Calculations on MgCd₂As₂ (P3̄m1, no. 164) with r²SCAN+rVV10 yield a G-modulus of 24 GPa and an elastic modulus (E) of 65 GPa.

With DFT-r2SCAN, we obtain for SrCa6Pd3O12 (C2) a formation energy per atom of -2.28 eV atom⁻¹.